Calculations on a C atom (in a molecule with no bond to the surface; bonded to 3 H and C) of intact adsorbed Si(nPr)(OMe)3 on amorphous SiO₂ with a surface OH density of 4.1 nm⁻² (adsorption density 0.69 nm⁻²) with HSE06 ΔSCF on r²SCAN+rVV10 geometries (remark: its lab check passed, but had no case like this; one small patch, and a learned potential made the glass; the surface is metastable, as it has a lower form) yield a C 1s core-electron binding energy (CEBE) from the adsorbate-free substrate's vacuum level on a scale anchored to one measured line of 289.47 eV.
With CCSD(T)//ωB97X-D3(BJ), we obtain for the reaction TiBr₂(g) + e⁻ → TiBr⁻(g) + Br(g) (remark: not checked against measurements) a thermodynamic threshold (T = 0 K) of 3.14 eV.